Computed values

Crystal & Symmetry & Case & Method & Remark & Result & experiment \\
\hline
Cu$_2$WP$_2$Cl$_2$ & No. 42 & atomically thin sheet, 1 layer & PBE+D3(BJ) & - & heat of formation 0.06 eV/atom & - \\
titanium nitride (Ti$_2$N) & No. 141 & (001) surface plane, 4.4 Å film & RPBE & - & calculated energy band gap 0.00 eV & - \\
L10 CoPt (101) surface & - & 6.5 Å film & PBE & - & average distance from each atom to its closest neighbor 2.601 Å; film thickness (nucleus to nucleus) 4.322 Å; shortest interatomic distance d$_{min}$ 2.596 Å & - \\
In2GaAlAs4 & R3m & - & r2SCAN & - & calculated largest energy gap near the Fermi level 0.423 eV; calculated HOMO-LUMO energy gap ΔE$_{HL}$ 0.423 eV & - \\
fluorite-type LuH$_2$ & No. 225 & neutral lutetium-site vacancy (V$_{Lu}$), 24-atom cell & PBEsol & - & mean density of states in a window of roughly ±0.4 eV centred on E$_F$ 0.178 states/eV per atom & - \\
RuGe & Pm-3m & Pd substituting for Ru, 1 in 16 & PBEsol & doubtful & net magnetic moment of the simulation cell (spin only) 0.194 Bohr magnetons; max. atomic spin moment m$_s$ 0.063 Bohr magnetons & - \\
rubidium sodium lithium oxide (RbNaLi$_2$O$_2$) & No. 31 & - & PBEsol+D3(BJ) & doubtful: it includes the strain energy of another functional's geometry & enthalpy of mixing ΔH$_{mix}$ from the Pnma end members RbLiO and NaLiO 93.53 meV atom⁻¹ & - \\
GaBP$_2$ & No. 160 & cadmium atom occupying a gallium lattice site (Cd$_{Ga}$), 1 in 7 & LDA & doubtful: it includes the strain energy of another functional's geometry & energy of substitution 1.43 eV & - \\
magnesium zinc gallium oxide (MgZnGa$_4$O$_8$) & No. 216 & neutral zinc-on-gallium antisite defect (Zn$_{Ga}$), 28-atom cell & LDA & - & net magnetic moment of the simulation cell (spin only) 1 Bohr magnetons; max. atomic spin moment m$_s$ 0.146 Bohr magnetons & - \\
InAlPAs & Pm & (010) surface, 10.2 Å film & PBEsol & - & E$_{vac}$ − E$_{CBM}$ 4.45 eV & - \\
barium titanium niobium oxide (Ba$_2$TiNbO$_6$) & No. 123 & neutral interstitial barium (Ba$_{i}$), 30-atom cell & PBEsol & - & largest displacement magnitude among host-lattice atoms 0.536 Å & - \\
SnGeSi$_6$ & No. 111 & neutral silicon-on-germanium antisite defect (Si$_{Ge}$), 32-atom cell, from the pure elements & PET-MAD-S 1.6 (machine-learned potential) & - & ΔE$_f$ 0.03 eV & - \\
tetrataenite (NiFe) & - & neutral nickel-site vacancy (V$_{Ni}$), 32-atom cell & PBEsol & - & average nearest-neighbor outward relaxation at the defect site -0.022 Å; largest displacement magnitude among host-lattice atoms 0.035 Å & - \\
InGa2Sb3 & Imm2 & (010) surface, 13.5 Å film & PBE & - & E$_{vac}$ − E$_{VBM}$ 4.48 eV & - \\
strontium titanium tin oxide (Sr$_2$TiSnO$_6$) & No. 87 & (100) surface plane, 11.1 Å film & LDA & - & average distance from each atom to its closest neighbor 2.032 Å; film thickness (nucleus to nucleus) 10.49 Å; shortest interatomic distance d$_{min}$ 1.751 Å & - \\
In2SeS & R3m & sheet, 2 layers & LDA & doubtful & E$_{vac}$ − E$_{CBM}$ 5.23 eV & - \\
lithium iron chloride (Li$_2$FeCl$_4$) & No. 65 & - & PBEsol & - & cell length a 7.225 Å; b lattice parameter 10.18 Å; c-axis length 3.507 Å & - \\
Sc3In & Pm-3m & (111) surface, 5.2 Å film & LDA & - & mean density of states in a window of roughly ±0.2 eV centred on E$_F$ 1.779 states/eV per atom & - \\
niobium vanadium oxide (NbVO$_5$) & No. 31 & - & PBE & - & CBM effective mass 1.73 m_e & - \\
Sn$_2$GeSi (11$\bar{2}$0) surface & No. 160 & 8.6 Å film, hydrogen-capped & RPBE & - & E$_{vac}$ − E$_{CBM}$ 3.67 eV & - \\
CrTaTe4 & Pmn21 & - & rev-vdW-DF2 & - & heat of formation -0.22 eV/atom & - \\
niobium gallium carbide (NbGaC$_2$) & No. 164 & (11$\bar{2}$0) surface plane, 3.5 Å film & PBEsol & - & average distance from each atom to its closest neighbor 1.996 Å; film thickness (nucleus to nucleus) 1.935 Å; shortest interatomic distance d$_{min}$ 1.989 Å & - \\
CdZnTe2 & P-4m2 & neutral O interstitial, 32-atom cell & PBEsol0 & - & calculated largest energy gap near the Fermi level 2.488 eV; calculated HOMO-LUMO energy gap ΔE$_{HL}$ 2.488 eV & - \\
Al$_{12}$P$_9$Sb$_2$As & No. 8 & neutral phosphorus-on-aluminum antisite defect (P$_{Al}$) (site 8 of 8), 24-atom cell, from the pure elements & r2SCAN & - & ΔE$_f$ 3.41 eV & - \\
TaW5N6 & P3m1 & - & AM05 & - & mean density of states in a window of roughly ±0.4 eV centred on E$_F$ 0.676 states/eV per atom & - \\
In3GaTeSe3 & P3m1 & Bi substituting for Se (site 3 of 3), 1 in 12 & PBE+D3(BJ) & - & energy of substitution 1.89 eV & - \\
YSc2In2N5 & Immm & (010) surface, 4.7 Å film & PBEsol & - & average distance from each atom to its closest neighbor 2.221 Å; film thickness (nucleus to nucleus) 2.771 Å; shortest interatomic distance d$_{min}$ 2.150 Å & - \\
titanium nickel silicide (TiNiSi) & No. 216 & cobalt atom occupying a nickel lattice site (Co$_{Ni}$), 25% Co & PBEsol & - & calculated largest energy gap near the Fermi level 0.689 eV; calculated HOMO-LUMO energy gap ΔE$_{HL}$ 0.000 eV & - \\
trigonal Cs$_3$Sb$_2$Br$_9$ & - & lead atom occupying an antimony lattice site (Pb$_{Sb}$), 1 in 4 & PBEsol & doubtful: the moment doesn't fit the electron count, so bands are partly filled on this k-mesh & net magnetic moment of the simulation cell (spin only) 0.556 Bohr magnetons; max. atomic spin moment m$_s$ 0.052 Bohr magnetons & - \\
titanium niobium nitride (Ti$_5$NbN$_6$) & No. 12 & (100) surface plane, 4.5 Å film & PBEsol & - & average distance from each atom to its closest neighbor 2.049 Å; film thickness (nucleus to nucleus) 3.003 Å; shortest interatomic distance d$_{min}$ 2.001 Å & - \\
zirconium nitride (ZrN) & No. 194 & (10$\bar{1}$0) surface plane, 11.1 Å film & PBEsol & - & workfunction 4.03 eV & ZrN (Fm-3m): work function 3.9 eV \\
MgCdZn4O6 & Cm & (010) surface, 15.1 Å film & PBE & - & E$_{vac}$ − E$_{CBM}$ 5.15 eV & - \\